{"compound": "SiI3At", "space_group": "No. 31", "system": "at 6 GPa", "method": "rev-vdW-DF2", "atomic volume [Å³ per atom]": 32}
{"compound": "A15 Ta3Au", "method": "HSE06", "D(E) averaged from about 0.2 eV below to about 0.2 eV above E_F [states/eV per atom]": 0.915}
{"compound": "LaMoN3", "space_group": "Ama2", "method": "r²SCAN", "atomic volume [Å³ per atom]": 16}
{"compound": "ordered SnS0.2Te0.8", "space_group": "No. 160", "method": "PBEsol", "computed band-gap energy [eV]": 0.0}
{"compound": "Na2LiAsSe4", "space_group": "No. 82", "method": "PBEsol", "absorption edge at α = 10 μm⁻¹ [eV]": 2.036, "R at 589 nm [%]": 29.47, "optical constant n at 589 nm": 3.275, "imaginary part of the refractive index at 589 nm": 0.548, "optical constant n at 193 nm": 1.553, "imaginary part of the refractive index at 193 nm": 1.370}
{"compound": "Ca3Al2P4", "space_group": "No. 15", "method": "PBEsol", "B_0 [GPa]": 61}
{"compound": "BaRh3Cd2", "space_group": "No. 191", "method": "HSE06", "remark": "doubtful: it includes the strain energy of another functional's geometry", "heat of formation [eV per atom]": -0.2}
{"compound": "L21 Co2FeSi", "system": "+5.4% shear deformation between [001] and [110]", "experimental value": "unstrained Co2FeSi (L2_1, Fm-3m): saturation moment per atom 1.5 μB (5 K, bulk, prepared at 1000 C)", "method": "PBEsol+SOC", "net spin moment [μ_B/atom]": 1.3}
{"compound": "antiperovskite FeCo3N", "system": "uniaxially strained by -1.2% along [110]", "method": "SCAN", "D(E) averaged from about 0.2 eV below to about 0.2 eV above E_F [states/eV per atom]": 0.587, "spin polarization near the Fermi level [%]": -72.44, "largest atomic spin magnetic moment [μB]": 3.219}
{"compound": "Mn2AlB2 MAB phase", "system": "+2.4% isotropic strain within the (001) plane", "method": "r²SCAN", "longest B–neighbour distance in the first coordination sphere [Å]": 1.773, "perpendicular strain ε_⊥ along the (001) normal [%]": -0.928}
{"compound": "V3GaC", "space_group": "No. 221", "method": "MS-B86bl", "net spin moment [μ_B/atom]": 0.5}
{"compound": "In3Ga2NSb4", "space_group": "No. 44", "method": "r²SCAN", "atomic volume [Å³ per atom]": 28}